## CaCu2Pt3 (space group Cmmm, No. 65)
WC results
remark: doubtful: it includes the strain energy of another functional's geometry
energy relative to the composition-weighted average of CaCu5 and CaPt5 in their P6/mmm forms: -84.12 meV atom⁻¹